First-principles data

1. orthorhombic dinickel silicide(100) surface, without spin polarization: r2SCAN workfunction 4.83 eV [lab value: Ni2Si (Pnma): work function 4.94 eV]
2. Li3AgTe2 (space group Cmcm, no. 63): r2SCAN ρ 4.54 g/cc, E_hull (compound itself excluded from the hull) 11 meV per atom, E_coh 2.93 eV/atom
3. tungstyl chloride (WO2Cl2) (space group Cc, no. 9), (100) surface plane: r2SCAN+rVV10 ionization energy (IE) calculated with a semilocal XC functional 8.28 eV, electron affinity at the semilocal level 5.85 eV
4. AlB(0001) surface (space group P-3m1, no. 164): PET-MAD (on structures that it relaxed, not DFT) Ea(H2(g) dissociative adsorption, MLIP//MLIP) 0.91 eV
5. Cs2PdPt2S4(001) surface (space group Fmmm, no. 69): r2SCAN+rVV10 γ_surf 0.17 J m-2
6. GaAs, doped with 10^18.2 cm⁻³ Zn, grown at 640 °C with anion share 0.4 and 10^−1 bar of hydrogen, annealed at 475 °C: r2SCAN (remark: in holes, at the solubility limit) log10 doping limit (cm⁻³) 20.33
7. LiCuNb2S4 (space group R-3m, no. 166): r2SCAN ρ 4.72 g/cc, E_hull (compound itself excluded from the hull) 44 meV per atom, E_coh 4.98 eV/atom
8. strontium dibromide (SrBr2) (space group Pnma, no. 62): HSE06 computed Eg (direct) 5.69 eV